DFT results

Q: What does r2SCAN give for manganese at the Σ13 (320) symmetric tilt boundary about the [001] axis in fcc copper (taking the place of copper atoms, 4.34 solute atoms per square nanometre)?
A: The minimum Mn-Cu distance is 2.68 Å, the q_Bader(Mn solute) is 0.78 e, the GB expansion along the plane normal, referenced to the clean GB is 0.13 Å and the Mn impurity moment is 4.13 μB.